We ran GFN1-xTB (tight binding) on 4H-SiC (space group P63mc) and found that its energy per atom referenced to the R3m structure is 10.57 meV atom⁻¹.